r2SCAN run on wurtzite-type Al0.75Sc0.25N with boron substituted on 2.08% of the cation sites, stress-free, one quasi-random Al35Sc12BN48 cell, single domain (remark: the same calculation in r2SCAN+rVV10 missed its lab check) finished: piezoelectric charge coefficient (d33) = 14.0 pm/V, piezoelectric charge coefficient (d31) = -5.2 pm/V, piezoelectric charge coefficient (d15) = -2.0 pm/V, effective piezoelectric coefficient d33,f of a clamped film along c = 8.74 pm/V
ωB97M-V/SMD//B3LYP-D4 with no outer waters and a literature proton hydration energy run on formation of [Zr(CH3O3S)(OH)3(H2O)2] from [Zr(OH)4(H2O)2], CH3O3S⁻ and H⁺ in aqueous solution with release of H2O, ligand, in any protonation state: methanesulfonate (remark: not checked against measurements, and ωB97M-V/SMD's mean absolute error on binding constants is 8.1 log units) finished: log K at 25 °C = 5.2, Δ_rG⦵(25 °C) = -29.9 kJ mol⁻¹
HSE06 run on an O vacancy with added NH near the interface of amorphous HfO2 on amorphous In2O3, 5.4 Å into the amorphous HfO2 from interface 1 (remark: one site in one model; a nearby site is lower; a lower state of another sort isn't counted; a lower structure may be missing; the passivant doesn't stay bonded at the defect; includes a wider rearrangement of the stack; not checked against measurements) finished: binding energy with respect to a gas-phase NH radical, positive when bound, with charge q = +2 before and after = 2.83 eV, NH binding energy E_b (free-radical reference, E_F at the a-In2O3 VBM, positive = bound) = 5.62 eV, energy released on attaching a gas-phase NH radical with E_F midway between the VBM and CBM of amorphous In2O3 = 3.58 eV
LAK on r2SCAN geometries run on amorphous form of InGaZnO4, O atom (neighbours Ga at 1.84 Å (which has 3 O), Zn at 1.97 Å (4 O), In at 2.15 Å (4 O); 2.6 Å from the defect) at an O vacancy holding one H (charge 0; as H on metal; the missing O was bonded to 1 Ga and 2 Zn; nearest metals Ga at 1.7 Å, Zn at 2.1 Å, In at 2.6 Å, Zn at 3.0 Å and Zn at 3.4 Å) (remark: not checked against measurements; a learned potential made the glass; this form is never the stable one in HSE06) finished: one-third of the trace of the ¹⁷O hyperfine tensor = -78.0 MHz, smallest-magnitude principal component of the oxygen-17 hyperfine interaction = -62.0 MHz, ¹⁷O HFC tensor principal value of intermediate magnitude = -62.0 MHz, principal ¹⁷O hyperfine coupling constant of largest magnitude = -110 MHz
LC-ωPBE-D3(BJ)/SMD//B3LYP-D4 with no outer waters run on aqueous conversion of [Sn(C6H4O2)(OH)2(H2O)2] (octahedral, singlet, ligand bound by 2 phenolic O) to [Sn(C6H4O2)(OH)2(H2O)] (trigonal bipyramidal, singlet, ligand bound by 2 phenolic O), balanced by liquid water; ligand, in any protonation state: catecholate (remark: not checked against measurements) finished: ΔG⦵ at 25 °C = 13.8 kJ mol⁻¹
rev-vdW-DF2//r2SCAN+rVV10 run on α-cristobalite SiO2(101) with 4.9 single silanols per nm², reaction O-BCl2* + H2O + H2O → O-BCl(OH)* + HCl + H2O (co-reactant's ligand exchange; following O-H* + BCl3 → O-BCl2* + HCl; the grafted B is bonded to one O of the surface), 1.63 nm² cell (remark: not checked against measurements) finished: co-adsorption energy of both molecules before reaction, negative if bound = -1.57 eV, reaction energy after desorption of the gaseous product, relative to the separated reactants = -0.47 eV, reaction energy at the most stable site found, from separated reactants to separated products = -0.61 eV, energy of reaction from isolated reactants to adsorbed products, before any product desorbs = -1.42 eV, desorption energy E_des of both volatile products = 0.96 eV
r2SCAN+rVV10 run on otherwise clean GaN(10-10), reaction Cl* + H* → HCl(g) (recombinative desorption) at two bonded surface atoms (Ga-Cl and N-H), 1.32 nm² cell finished: ΔZPE of reaction (to separated products) = -0.17 eV
PBE0-D3(BJ)/SMD//B3LYP-D4 run on the aqueous cleavage of the Si-C bond of Si(OH)3-CH2NH2 (a cluster model of a low-k film, as made or after a plasma) by acid hydrolysis with H3O⁺, 3 further explicit waters, etchant at 1 mol/L, associative path (remark: this method missed its lab check; the change with temperature is unreliable) finished: log10 of the pseudo-first-order Eyring rate constant per bond in s⁻¹ at 80 °C and 1 mol/L etchant = -11.0, log10 of the pseudo-first-order Eyring rate constant per bond in s⁻¹ at 160 °C and 1 mol/L etchant = -6.8
r2SCAN with HSE06 band edges run on Al7BN8 (Cm), substitutional In on the B site, an ordered alloy (remark: the carriers may be the host's own; a charge may not be stable; such peaks were too low in GaN) finished: luminescence band maximum for radiative capture of a hole by the defect with charge -2 = 2.59 eV
rev-vdW-DF2//r2SCAN+rVV10 run on Si(100)-(2×1) with H-Si-Si-H surface dimers (one H per dimer atom), reaction Si-H* + Ru(tmm)(CO)3 → Si-Ru(CO)3(tmm·H)* (Ru(tmm)(CO)3 = tricarbonyl(trimethylenemethane)ruthenium), 1.18 nm² cell (remark: r2SCAN+rVV10 missed its lab check on barriers; from a constrained structure, not a true saddle) finished: barrier height measured from the adsorbed state = 1.53 eV, ΔE‡ relative to the separated reactants = 1.18 eV
r2SCAN+rVV10 run on a free-standing (100) film of 8 cation layers cut from rock salt (Fm-3m) MgO, 2×2 cell, with 2 × (O replaced by NH) on each face per 35 Å² cell (remark: not checked against measurements) finished: distance between cation planes 1 and 2, counting inward from the surface (average of top and bottom faces) = 2.074 Å, distance between cation planes 2 and 3, counting inward from the surface (average of top and bottom faces) = 2.100 Å, distance between cation planes 3 and 4, counting inward from the surface (average of top and bottom faces) = 2.090 Å, distance between cation planes 4 and 5, counting inward from the surface (average of top and bottom faces) = 2.094 Å
rev-vdW-DF2 run on Mo(NH)(CO)4* dissociation to Mo(CO)4* + NH* on β-Mo2N(001) (Mo/N termination) (remark: this method missed its lab check) finished: transition-state energy relative to the adsorbed reactant = 0.60 eV
ωB97X-D3(BJ) run on gaseous FeI2(CO)2⁺, quartet, rearranged, cation of: dicarbonyldiiodoiron finished: shortest Fe–I interatomic distance = 2.491 Å, shortest Fe–C interatomic distance = 2.139 Å
PBE0-D3(BJ) run on gaseous GaH2(OSiMe3) finished: d(Ga-H), centre to ligand = 1.549 Å, d(Ga-O), centre to ligand = 1.771 Å, IAO net atomic charge on the central gallium atom = 0.76 e, QTAIM atomic charge q(Ga) at the central atom = 1.41 e
B3LYP-D4/C-PCM run on third intermediate in the aqueous cleavage of the Si-Ge bond of SiF3-GeH3 (a cluster model of SiGe) by HF2⁻, 3 further explicit waters, etchant at 1 mol/L, associative path; at this point: with the bond broken and a new group on the center finished: d(Si–Ge) for the bond to the leaving group = 4.332 Å
r2SCAN-D4//ωB97X-D3(BJ) run on gaseous SiCl3(OH), name: trichloro(hydroxy)silane (remark: not checked against measurements) finished: vertical IE = 11.08 eV, adiabatic IP = 10.92 eV, adiabatic electron affinity E_ea = 0.62 eV, E(neutral) − E(anion) at the anion's equilibrium geometry = 2.80 eV
r2SCAN-D4/SMD//B3LYP-D4 run on the aqueous cleavage of the Si-O bond of Si(OSiH3)2(OH)-OSiH3 (a cluster model of SiO2) by HF2⁻, 3 further explicit waters, etchant at 1 mol/L, associative path (remark: this method missed its lab check; the change with temperature is unreliable) finished: log10 of the pseudo-first-order Eyring rate constant per bond in s⁻¹ at 80 °C and 1 mol/L etchant = 5.2
binary-encounter-Bethe (BEB) theory on Hartree-Fock orbitals with an ωB97M-V threshold run on gaseous C2F3I, name: trifluoroiodoethylene (remark: not checked against measurements) finished: σ_ion (total, electron impact, 10 eV) = 0.0798 Å², σ_ion (total, electron impact, 12 eV) = 0.552 Å², σ_ion (total, electron impact, 15 eV) = 1.63 Å², σ_ion (total, electron impact, 20 eV) = 3.31 Å², σ_ion (total, electron impact, 30 eV) = 6.23 Å², σ_ion (total, electron impact, 50 eV) = 9.07 Å²
PBE0-D3(BJ)/SMD//B3LYP-D4 run on the aqueous cleavage of the Hf-O bond of Hf(OH)3-OSi(OH)3 (a cluster model of a silicate of Hf) by HF2⁻, 3 further explicit waters, etchant at 1 mol/L, a path on which the metal first binds the new group (remark: this method missed its lab check; rough, as its top isn't a saddle; the metal has fewer neighbors than in many solids, so may react far more easily than its film; the metal may hold too few waters; ωB97M-V's barriers on metals are below measured ones; forms with a further bridge, which can be much lower, were left out) finished: effective activation Gibbs energy at 25 °C (maximum rise above the lowest preceding minimum, reactants included) = 52.4 kJ mol⁻¹, log10 of the pseudo-first-order Eyring rate constant per bond in s⁻¹ at 25 °C and 1 mol/L etchant = 3.6
r2SCAN run on amorphous In-Ga-Zn oxide (In:Ga:Zn = 3:1:1), In atom (bonded to 6 O; 3.75 Å from the defect) at an O vacancy holding one H (charge +1; as H on metal; the missing O was bonded to 2 In and 1 Ga; nearest metals Ga at 1.6 Å, In at 2.2 Å, In at 2.6 Å, In at 3.2 Å and In at 3.6 Å) (remark: not checked against measurements; a learned potential made the glass; without the cell's charged background, about 0.2 eV higher per unit of positive charge; with the core hole its sign may differ) finished: initial-state In 1s core-level binding energy shift relative to the In average in the defect-free film = 0.21 eV, initial-state indium 1s core-electron binding energy minus that of the same atom without the defect = -0.02 eV
transition-state theory on r2SCAN+rVV10 run on single Ru atom adsorbed on Mo(110) at a biaxial strain of −1.5% (remark: not checked against measurements) finished: adatom hop rate per path along the easy diffusion direction at 25 °C = 0.67 s⁻¹, adatom hop rate per path along the easy diffusion direction at 100 °C = 220 s⁻¹, adatom hop rate per path along the easy diffusion direction at 250 °C = 160000 s⁻¹, adatom hop rate per path along the easy diffusion direction at 400 °C = 6.1e+06 s⁻¹
r2SCAN+rVV10//rev-vdW-DF2 run on atomic H adsorbed on Ru(0001) precovered with 5.0 H per nm², 1.59 nm² cell (remark: the same calculation in rev-vdW-DF2 missed its lab check on clean surfaces) finished: E_form (ref. H2(g)) = -0.68 eV
HISS run on O vacancy near the (1-100)-oriented 4H-SiC/SiO2 interface, 0.3 Å into the amorphous SiO2 from interface 2, at a site bonded to 2 Si (remark: one site in one model; the same calculation in HSE06 missed its lab check) finished: spacing of the (q/q−1) and (q+1/q) charge transition levels, U_eff = ε(q/q−1) − ε(q+1/q), at q = +1 = -0.21 eV
transition-state theory on PBE0-D3(BJ) run on the gas-phase reaction SiH3Et → SiH2 + C2H6 (remark: not checked against measurements) finished: log10 of the first-order rate coefficient at the high-pressure limit, in s⁻¹, at 200 °C = -17.2, log10 of the first-order rate coefficient at the high-pressure limit, in s⁻¹, at 300 °C = -11.8, log10 of the first-order rate coefficient at the high-pressure limit, in s⁻¹, at 400 °C = -8.0
LDA run on wurtzite-type Al0.75Sc0.25N with lanthanum substituted on 16.7% of the cation sites, (0001) film at -3% biaxial strain, one quasi-random Al28Sc12La8N48 cell (remark: not checked against measurements) finished: static dielectric tensor component ε_11 = ε_22 at constant strain (3 ∥ c) = 13.98, static dielectric constant along c at fixed strain = 15.82
r2SCAN+rVV10 run on gaseous gallium monochloride (GaCl), Cl atom (bonded to Ga), isolated molecule finished: d(Cl–Ga) = 2.20 Å
r2SCAN run on wurtzite AlN (P63mc), interstitial N next to interstitial N, charge +2 (remark: such values missed their lab check) finished: initial-state N 1s core-level binding-energy shift relative to the perfect crystal (single atom 0.6 Å from the defect center, lower value of the 2 inequivalent sites at that distance) = 5.92 eV, N 1s BE shift vs. defect-free bulk in the initial-state approximation (single atom 0.6 Å from the defect centre, higher-valued of 2 environments at this distance) = 6.06 eV, ΔE_B(N 1s) w.r.t. perfect bulk (initial-state approx., 1 atom, 1.7 Å from defect center) = 3.00 eV, ΔE_B(N 1s) w.r.t. perfect bulk (initial-state approx., 1 atom, 1.8 Å from defect center) = 3.30 eV, N 1s binding-energy shift from the defect-free crystal in the initial-state approximation (average of 2 atoms 2.8 Å from the defect center) = 1.01 eV, N 1s binding-energy shift from the defect-free crystal in the initial-state approximation (average of 2 atoms 3.0 Å from the defect center) = 0.91 eV
rev-vdW-DF2 run on a 3-atom Pt cluster on bare GaAs(110), lowest form found, including any reaction with the surface (remark: the same calculation in r2SCAN+rVV10 missed its lab check; it reacts with the surface, and a lower structure may well be missing) finished: energy released per atom when isolated adatoms aggregate into the cluster (positive if exothermic) = 0.63 eV, formation energy per atom with respect to bulk metal = 0.27 eV
r2SCAN run on amorphous In-Ga-Zn oxide (In:Ga:Zn = 5:1:3), Zn atom (bonded to 4 O; to 5 O without the defect; 3.71 Å from the defect) at interstitial H (charge -1; as H on metal; nearest metals In at 1.8 Å, Zn at 1.9 Å, In at 2.3 Å, Ga at 2.5 Å and Zn at 3.4 Å) (remark: not checked against measurements; a learned potential made the glass; usually not the lowest form at this charge; without the cell's charged background, about 0.2 eV higher per unit of positive charge; with the core hole its sign may differ) finished: initial-state Zn 1s core-level binding energy shift relative to the Zn average in the defect-free film = -0.10 eV, initial-state zinc 1s core-electron binding energy minus that of the same atom without the defect = 0.17 eV
rev-vdW-DF2 run on N2H4 adsorbed on Rh(111) with an Cl precoverage of 6.0 nm⁻², 1.01 nm² cell (remark: this method missed its lab check on clean surfaces) finished: adsorption energy (negative values indicate binding) = -1.78 eV, change in E_ads with respect to the pristine surface (positive = less strongly bound) = -0.22 eV
HSE06 on r2SCAN geometries run on non-crystalline Ga-Zn oxide of metal composition Ga:Zn = 5:1, O atom (bonded to 3 Ga; 3.35 Å from the defect) at an O vacancy (charge +2; the missing O was bonded to 1 Ga and 2 Zn; nearest metals Ga at 2.3 Å, Zn at 2.9 Å, Ga at 2.9 Å, Zn at 2.9 Å and Ga at 3.3 Å) (remark: such values missed their lab check; a learned potential made the glass) finished: C_Q (e²qQ/h) of ¹⁷O = 5.88 MHz
r2SCAN with HSE06 band edges run on α-calcium fluoride, substitutional P on the F site, in the growth that favours it most, with chemical potentials relative to the elements of -0.14 eV for P and -5.08 eV for F (remark: not checked against measurements) finished: formation energy at the VBM for charge state +2 = -3.77 eV, formation energy at the VBM for charge state +1 = 0.55 eV, formation energy at the VBM for charge state 0 = 5.83 eV, formation energy at the VBM for charge state -1 = 11.66 eV, formation energy at the VBM for charge state -2 = 18.84 eV, formation energy with the Fermi level at midgap = 5.27 eV